Computed values

| formula | symmetry | functional | electronic DOS in a window of about ±0.2 eV centered on the Fermi energy [states/eV per atom] |
|---|---|---|---|
| W₃Al₅ | P4/mmm, no. 123 | GGA-PBE | 0.601 |